First-principles data

At the HSE06@PBE level, thortveitite-type Mg2As2O7 (110) (5.2 Å thick film) (remark: doubtful: differences from other cells or methods may come from unequal k-meshes, smearings or other settings) shows a computed minimum direct band gap of 5.030 eV.
At the MACE-MPA-0 (machine-learned potential) level, FeB-type ZrGe (100) (7.0 Å thick film) shows a surface formation energy of 1.90 J/m2.
At the PBE level, the (010) surface of CaC2-II [C2/c] (4.1 Å film) shows an electron affinity of 2.51 eV.
According to PBE, marcasite FeTe2 (010) (9.2 Å thick film) (remark: doubtful) has a work function of 4.70 eV.
At the PET-OMAD-S (machine-learned potential) level, a neutral Ge-on-Si antisite (Ge_Si) (site 2 of 3) in GeSi7 [No. 146] (Si-rich limit, 32-atom supercell) shows a formation enthalpy of -0.93 eV.
According to optB86b-vdW, a neutral Al interstitial in Al2S3 [R-3c] (30-atom cell, Al-rich) (remark: doubtful: it includes the strain energy of another functional's geometry) has a formation enthalpy of 3.37 eV.
According to SevenNet-0+D3(BJ) (machine-learned potential), a sheet of PAsO4 [Pnma] (2 layers) has a cleavage energy of 0.80 J/m2.
At the r2SCAN level, PtTe [R-3m] shows a D(E) averaged from about 0.2 eV below to about 0.2 eV above EF of 0.440 states/eV per atom and an avg. Fermi velocity vF of 8.325 10⁵ m/s.